First-principles data

interstitial Pt solute atom in hydrogen-containing amorphous silicon nitride (SiN:H, 20% H), charge +4, mean over cells' lowest sites by r2SCAN (remark: this method missed its lab check; the glass is a bond-switching model; charge or spin leaves the guest in some cells; the guest binds to a flaw of the glass in some cells) -> d_min(Pt–X), X = any neighbouring atom 1.93 Å